Q: What does r2SCAN give for the Hᵢ–Hᵢ pair in ordered Hf₀.₅Zr₀.₅O₂ (Pc) (polar orthorhombic phase, Hf and Zr in alternate (001) planes, charge -2, C1 symmetry, local vibrational mode: the 2nd highest of 6)?
A: The mode kinetic energy fraction on the defect H with the longer nearest-neighbor H–Zr distance is 0.97.

Q: What does PBE0-D3(BJ)//ωB97X-D3(BJ) give for the gas-phase fragmentation of SnH₃(NiPr₂) into separated NiPr₂⁺ (isomerized) and SnH₃⁻ ions by inelastic electron scattering (remark: not checked against measurements)?
A: The minimum energy thermochemically required for the reaction at 0 K is 5.17 eV.

Task: estimate the HSE06 ΔSCF on r2SCAN geometries result for S on O's site next to Zr on Hf's site in monoclinic HfO2 (P21/c) (charge +2, on the O site with 3 Hf at 2.04 to 2.14 Å, atom: Zr with 6 O at 2.03 to 2.28 Å and 1 S at 2.50 Å, part of the defect) (remark: such values missed their lab check, which had only other elements).
Answer: Zr 3d binding energy minus that of zirconium substituting for hafnium in charge state 0 0.33 eV

Task: estimate the r2SCAN result for amorphous Hf₂Si₂O₅N₂ with one added Ni atom (net charge +3, Fermi energy at midgap, cell average over ground-state sites) (remark: not checked against measurements; a learned potential made the glass; charge or spin leaves the guest in some cells).
Answer: formation energy in the Ni-rich limit (bulk Ni reference) 3.33 eV and E_sol vs. isolated Ni atom -1.26 eV

Task: estimate the ωB97X-D3(BJ) result for the gas-phase protolysis MoO2Cl2 + CH3SH → MoO2(CH3S)Cl + HCl.
Answer: new Mo–S bond length in the first product 2.28 Å, Mayer bond order of the first product's new molybdenum–sulfur bond 1.18, q_Hirshfeld(Mo) in product 1 0.83 e, r_H–Cl (new bond in product 2) 1.28 Å and MBO(H–Cl) for the new bond in the second product 0.99

Task: estimate the B3LYP-D4/C-PCM with no outer waters result for the water-solvated [Zr(C₅H₈NO₂)(OH)₃(H₂O)] complex (distorted octahedral, singlet, ligand bound by 1 amine N and 1 carboxyl O; ligand, in any protonation state: L-prolinate).
Answer: O-H bond distance (most positive H) 0.971 Å, zero-point energy (ZPE) 509.5 kJ/mol and coordination number of the Zr center 6

Task: estimate the ωB97M-V/SMD//B3LYP-D4 with no outer waters result for the aqueous conversion of [Ce(HO2)(O2)(H2O)5]⁺ (roughly capped square antiprismatic, singlet, ligand bound by 3 O and 1 OH, protonated at coordinated O) to [Ce(HO2)(O2)(H2O)4]⁺ (dodecahedral, singlet, ligand bound by 3 O and 1 OH, protonated at coordinated O) (balanced by liquid water; ligand, in any protonation state: peroxide) (remark: not checked against measurements).
Answer: standard Gibbs free energy change at 25 °C -2.0 kJ/mol

Task: estimate the ωB97X-D3(BJ) result for gaseous Ni(OH)(dmamp)⁻ (doublet, anion of: (1-dimethylamino-2-methyl-2-propoxo)(hydroxo)nickel).
Answer: net Hirshfeld charge on the Ni atom -0.03 e, hydroxo ligand Hirshfeld charge q(OH) -0.45 e, Hirshfeld charge on the 1-dimethylamino-2-methyl-2-propoxo ligand -0.52 e, Hirshfeld spin density on Ni 0.94, Hirshfeld spin density on the hydroxide ligand 0.02 and Hirshfeld spin population on the 1-dimethylamino-2-methyl-2-propoxo ligand 0.04

Q: What does PBEsol on HSE06 geometries give for Ir_Si in zincblende Si₀.₅Ge₀.₅ (F-43m) (an ordered alloy, charge 0, spin 1/2, about C3v symmetry, nucleus: Si with 4 Ge at 2.39 to 2.40 Å, 4.03 Å from the atom with the most spin, mean of 3 alike) (remark: the isotropic part lacks core polarization)?
A: The A_iso(²⁹Si) is -26.6 MHz and the anisotropic ²⁹Si hyperfine constant b (A∥ = a + 2b) is -3.25 MHz.

Task: estimate the r2SCAN+rVV10 result for the reaction Sn (adatom) + Si (top layer) → Sn (top layer) + Si (adatom) (an adatom's exchange into the top layer) on clean Si(001)-2×1, strained by +1.5% in its plane (2.44 nm² cell).
Answer: ZPE(final state) − ZPE(initial state) 0.00 eV

Q: What does r2SCAN ΔSCF on r2SCAN+rVV10 geometries give for an N atom (bonded to O of the surface) of reacted NF3 (split into NO (with O from the slab, with no bond to the surface) and 3 × F (on Cu)) on clean Cu₂O(111) slab (coverage 0.81 × 10¹⁴ cm⁻²) (remark: not checked against measurements; another termination may be more stable; the surface is metastable, as it has a lower form; includes a rearrangement of the slab; other products may be lower; less sure, as electrons probably drifted into a level that the hole pulls down; functionals disagree widely)?
A: The XPS chemical shift of N 1s vs. N bonded to 3 F in NF₃(g) is -7.43 eV and the final-state term of ΔBE(N 1s) vs. gas-phase NF₃ (reference N bonded to 3 F) is -6.36 eV.

Task: estimate the optB88-vdW//rev-vdW-DF2 result for the reaction Rh(EtCp)(cod)* → Rh(cod)* + (EtCp)* on Rh(111) precovered with 1.3 (EtCp) per nm² (1.57 nm² cell, cod: 1,5-cyclooctadiene) (remark: the same calculation in rev-vdW-DF2 missed its lab check on clean surfaces' barriers; the path may rise further; any barrier to entering the layer is left out; only an estimate, as no saddle converged).
Answer: apparent activation energy relative to the gas-phase reactant -0.49 eV

Task: estimate the ωB97X-D3(BJ) result for the transition state for the gas-phase protolysis reaction Ni(CH₂CHCH₂)₂ + HBr → Ni(CH₂CHCH₂)Br + CH₃CHCH₂ (singlet reaction channel).
Answer: incipient H–C bond distance 1.70 Å and Mayer's bond order for the nascent hydrogen-carbon bond 0.20

Task: estimate the r2SCAN+rVV10 result for a gain peak (mostly the umbrella of CH3 bonded to N) in the infrared difference spectrum (after less before, reacting groups only, field normal to the surface, 20 cm-1 line width) of the step Ge-H* + Hf(NEtMe)4 → Ge-NEtMe* + HfH(NEtMe)3 on H-saturated Ge(100)-2×1 (two H per dimer, one on each Ge) (cell area 1.3 nm²) (remark: not checked against measurements; the product may have lower forms).
Answer: IR intensity gain per cell, expressed as a single line of equal peak height 1.2 km/mol

Q: What does BEEF-vdW on rev-vdW-DF2 geometries give for an ordered monolayer of the thiol C7H8S (R-SH → RS* + ½ H2, R = benzyl) on pristine (111) facet of Pt (molecular coverage 3.75 nm⁻², 1 per periodic cell) (remark: not checked against measurements)?
A: The per-molecule reaction energy ΔE_r (from the uncoated surface and gaseous reactant, ΔE_r < 0 favorable) is -1.40 eV and the work function of the bare surface is 5.93 eV.

Task: estimate the harmonic transition-state theory on optB88-vdW//rev-vdW-DF2 result for the reaction Al(iPr-amd)(CH3)2* → Al(iPr-amd)(CH3)* + CH3* on Al-terminated θ-CuAl2(001) (iPr-amd: N,N'-diisopropylacetamidinate) (remark: the same calculation in rev-vdW-DF2 missed its lab check on barriers; the barrier may be too low, as DFT didn't follow the whole path).
Answer: log10 of the reaction probability per incident gas molecule at 300 °C -2.0

Q: What does HISS give for F at an interstitial site in amorphous Ga-Zn oxide (Ga:Zn = 1:5 at. ratio) (site where it relaxes to a fluoride ion in the -1 charge state, d(F–Ga) = 2.00 Å, d(F–Zn) = 2.04, 2.30 Å, E_F = E_C, μ_F = ½E(F₂)) (remark: a learned potential made the glass; not checked against measurements; one site in one model)?
A: The formation energy in charge state -1 is -4.30 eV.

Q: What does DD-r2SCAN give for the Ga_Mg–N_O pair in magnesia (lowest-energy configuration for each charge state) (remark: the pair may not be bound; the supercell may bias an open shell's anisotropy; not checked against measurements)?
A: The minimum dE_f/dε over defect orientations for biaxial tensile strain in the (001) plane, q = +2, E_F at the VBM is -108 meV/%, the largest (most positive) strain derivative of the formation energy among defect orientations, (001) biaxial tension, charge state +2, Fermi level at the valence band maximum is -75 meV/%, the strain derivative of the defect formation energy for uniaxial stress along [110] (tensile strain positive), charge state +2, E_F at the VBM, minimum over defect orientations is -51 meV/% and the max. dE_f/dε over orientations (uniaxial stress ∥ [110], tensile ε > 0, q = +2, E_F = E_VBM) is -35 meV/%.

Q: What does RPBE//r2SCAN+rVV10 give for the etch step (*C)2(*CF)CF + F(g) → (*C)(*CF)CF2 + *C• (F• breaking the C-C back bond) on diamond(100)-(2×1), with one F on each dimer atom (1.01 nm² cell) (remark: not checked against measurements)?
A: The E_ads before reaction (negative = bound) is 0.01 eV and the energy of the product relative to the separated reactants is 2.40 eV.

Task: estimate the r2SCAN result for Hg_Al in alpha-aluminium oxide (R-3c) (spin-polarized, total moment 2 μB at charge state +1 and 1 μB at charge state 0).
Answer: mass-weighted atomic displacement between the relaxed +1 and 0 charge states 2.10 amu^½ Å and max. atomic displacement, +1/0 0.12 Å

Q: What does r2SCAN give for an O atom (bonded to 2 Ga and 2 Zn; 3.34 Å from the defect) at an O vacancy holding one H (charge +1; as H on metal; the missing O was bonded to 2 Ga and 1 Zn; nearest metals Zn at 1.9 Å, Ga at 2.0 Å, Ga at 3.1 Å, Zn at 3.3 Å and Zn at 3.5 Å) in amorphous Ga-Zn-O with Ga:Zn = 1:1 (remark: such values missed their lab check; a learned potential made the glass; the sign means little, as η is near 1)?
A: The oxygen-17 quadrupolar coupling C_Q is -2.57 MHz and the asymmetry parameter of the nuclear quadrupole interaction is 0.90.

Task: estimate the transition-state theory on RPBE//r2SCAN+rVV10 result for the reaction O-Fe(C5H5)* + HCOOH → O-Fe(O2CH)* + CpH (co-reactant's ligand exchange; following O-H* + FeCp2 → O-Fe(C5H5)* + CpH; the grafted Fe is bonded to one O and one OH of the surface) on α-cristobalite SiO2(101) with 4.9 single silanols per nm² (1.63 nm² cell) (remark: r2SCAN+rVV10 missed its lab check on barriers).
Answer: log10 of the gas-surface reaction rate in s⁻¹ per free site at a reactant gas pressure of 1 Torr and 100 °C -0.5, log10 of the gas-surface reaction rate in s⁻¹ per free site at a reactant gas pressure of 1 Torr and 200 °C -0.2, log10 of the gas-surface reaction rate in s⁻¹ per free site at a reactant gas pressure of 1 Torr and 300 °C 0.0 and log10 of the gas-surface reaction rate in s⁻¹ per free site at a reactant gas pressure of 1 Torr and 400 °C 0.1

Q: What does r2SCAN give for InGaZnO4 (R3m) with P on 11.1% of the In sites (1.4×10²¹ cm⁻³) (crystal with Ga and Zn in separate layers, periodic array of neutral dopants, at the undoped r2SCAN lattice, site symmetry m) (remark: not checked against measurements; another form is close in energy, and other methods may prefer it)?
A: The ⟨Δa/a⟩ expected on full cell relaxation is 0.140 %, the fractional change in the c lattice constant if the supercell were relaxed is 0.218 %, the lattice strain ε_⊥c for an unconstrained cell is 0.100 %, the (Δa/a)/N_dopant is 1.02 Å^3 and the calculated bandgap shift caused solely by the dopants' lattice strain is -0.018 eV.

Q: What does r2SCAN give for the B_Al–V_N pair in aluminium nitride (spin-polarized, total moment 0 μB at charge state +3 and 1 μB at charge state +2) (remark: such energies were too low in their lab check)?
A: The vertical photoluminescence energy for electron capture at charge +3 is 2.92 eV and the vertical valence-band-to-defect transition energy, initial charge +3 is 1.99 eV.

Task: estimate the r2SCAN result for a Zn atom (bonded to 3 O and 1 H; to 4 O without the defect; 1.86 Å from the defect) at an O vacancy holding one H (charge +1; as H on metal; the missing O was bonded to 4 Zn; nearest metals Zn at 1.9 Å, Zn at 1.9 Å, Zn at 2.0 Å, Zn at 2.5 Å and Zn at 3.5 Å) in amorphous In-Zn-O with In:Zn = 1:2 (remark: not checked against measurements; a learned potential made the glass; without the cell's charged background, about 0.2 eV higher per unit of positive charge; with the core hole its sign may differ).
Answer: Zn 1s binding energy shift without final-state effects, relative to the Zn average in the defect-free film 1.02 eV and initial-state Zn 1s core-level shift (CLS) from the same atom's binding energy in the pristine structure 0.95 eV

Task: estimate the RPBE//rev-vdW-DF2 result for TaF₅(a) → TaF₄(a) + F(a) on Al-terminated Al₃Ta(110) predosed to a coverage of 17.9 Ta atoms/nm² (surface cell area 1.4 nm²).
Answer: apparent activation energy relative to the gas-phase reactant -2.82 eV and change in apparent activation energy relative to the clean surface, both measured from the gas phase -2.01 eV

Q: What does PBEsol on HSE06 geometries give for the Hf_La–Oᵢ pair in A-type lanthanum(III) oxide (charge 0, spin 1/2, about Cs symmetry, nucleus: La with 7 O at 2.37 to 2.71 Å, 2.56 Å from the atom with the most spin, mean of 2 alike) (remark: this charge is never the stable one; the isotropic part lacks core polarization)?
A: The ¹³⁹La isotropic hyperfine coupling constant is -10.5 MHz and the lanthanum-139 axial hyperfine parameter b (with A∥ = a + 2b) is 1.13 MHz.

Task: estimate the r2SCAN result for the P_Te–Hᵢ pair in zinc telluride (defect charge 0, point group C3v) (remark: the defect has a further local mode, which wasn't calculated).
Answer: P-H bond distance at the defect in the 64-site cell with one k-point 1.431 Å and total spin magnetic moment 0 μB

Q: What does RPBE//rev-vdW-DF2 give for the surface reaction CH₃NH* → CH₂NH* + H* on aluminum-terminated D023-ZrAl₃(110) (remark: not checked against measurements)?
A: The reaction energy for separately adsorbed reactants and products is 1.14 eV.

Q: What does r2SCAN give for wurtzite GaN alloyed with Li and Si at 12.5% and 25% of the cation sites, respectively (unstressed, one Ga₃₀Si₁₂Li₆N₄₈ SQS, +P to −P along the lowest unconstrained path located, 48 f.u. switched) (remark: not checked against measurements)?
A: The ΔE_sw (switching barrier) is 95.0 meV per formula unit.

Q: What does r2SCAN on r2SCAN+rVV10 geometries give for a vacuum-separated ZrO₂ (001) slab containing 6 cation planes and constructed from the non-centrosymmetric orthorhombic structure (space group Pca2_1) (bulk polarization along c, 1×2 supercell, OH⁻ on the positive termination and H⁺ on the negative one, each at a coverage of 1 per 53 Å² cell) (remark: not checked against measurements; includes the effect of the field from its faces' net charge; rough, as the bare film leaves this phase)?
A: The formation energy per pair of surface charges from the clean film and H₂O (negative when energetically favoured) is 0.139 eV.

Task: estimate the TASK on r2SCAN geometries result for SrTiO₃ in the cubic Pm-3m structure with 3.7% of the Sr atoms replaced by La (6.2×10²⁰ cm⁻³) (periodic neutral impurities, r2SCAN lattice of the undoped host, spin-orbit coupling neglected) (remark: not checked against measurements; forms that distort the whole host were lower).
Answer: height of the Fermi level above the conduction band bottom for rigid-band doping of the pure crystal to the same free-electron density 0.102 eV and g(E_F) of the undoped host in the rigid-band model at equal electron concentration 1e+22 per eV per cm³